{"formula": "Si₂CGe", "sg": "I4̄2d", "case": "(001) biaxial strain, ε = +1%", "xc": "r2SCAN", "lowest ω_opt(Γ) (< 0 if imaginary) [1/cm]": 164.1}
{"formula": "InCu₂ScO₄", "sg": "P2/m", "case": "(001) biaxial strain, ε = +0.5%", "xc": "mBJ", "conduction-band effective mass [mₑ]": 0.72}
{"formula": "HgCdSTe", "sg": "P3m1", "xc": "Stillinger-Weber (force field)", "C44 [GPa]": 19.69, "Poisson's ratio (Hill)": 0.322, "speed of sound (longitudinal, polycrystalline) [km s⁻¹]": 3.416, "transverse wave speed c_T in a polycrystalline solid [km s⁻¹]": 1.751, "Debye characteristic temperature from elastic data [K]": 189.8}
{"formula": "Hf₂CaPbO₆", "sg": "P4/mmm", "xc": "r2SCAN", "ΔH_f [eV/atom]": -3.10}
{"formula": "B3 silver(I) chloride", "xc": "LDA", "K_0 [GPa]": 49, "measured": "AgCl (rock salt, Fm-3m): bulk modulus 44.03 GPa (single crystal, 300 K, adiabatic, ultrasonic pulse)"}
{"formula": "Zr₃CaBa₂O₉", "sg": "Cmmm", "xc": "LDA", "remark": "doubtful: it includes the strain energy of another functional's geometry", "ΔH_f [eV/atom]": -3.74}
{"formula": "CaCd2Zn3O6", "sg": "P3m1", "xc": "PBE", "directionally averaged hole effective mass (harmonic mean) [mₑ]": 0.515}
{"formula": "Cd₄SeTe₃", "sg": "Pm", "xc": "PBE", "remark": "doubtful: it includes the strain energy of another functional's geometry", "energy relative to the Cm ordering with 42% unlike pairs [meV/atom]": -1.844}